GaVO4 (Cmcm), Ti substituting for V, 1 in 6; PBEsol; substitution energy E_sub: 1.12 eV
hexagonal Ca₆NiSb₂ (P-62m), substitutional Pb impurity at the Sb site (Pb_Sb), 1 of 12 replaced; SOGGA (remark: doubtful: it includes the strain energy of another functional's geometry); substitution energy E_sub: 1.24 eV
monoclinic Cu₂HgSiSe₂Te₂ (C2), substitutional Sb impurity at the Te site (Sb_Te), 1 of 8 replaced; r2SCAN+D4+SOC (remark: doubtful: it includes the strain energy of another functional's geometry); substitution energy E_sub: 0.78 eV
A15 V₃Sn (Pm-3n), substitutional Ti impurity at the vanadium site (Ti_V), 1 of 24 replaced; r2SCAN; substitution energy E_sub: -0.09 eV
Pb3O4 (P42/mbc), Te substituting for Pb (3-fold site), 1 in 12; r2SCAN; substitution energy E_sub: 0.82 eV
corundum-type gallium sesquioxide, substitutional Au impurity at the Ga site (Au_Ga), 1 of 16 replaced; PBEsol; substitution energy E_sub: 6.62 eV
rhombohedral Ba₂BiTaO₆, substitutional La impurity at the Ta site (La_Ta), 1 of 4 replaced; r2SCAN+D3(BJ)-ATM; substitution energy E_sub: 3.82 eV
MgCd2SeTe2 (P1), I substituting for Se (next to 2 Cd and 2 Mg), 1 in 6; SevenNet-0 (machine-learned potential); substitution energy E_sub: 0.17 eV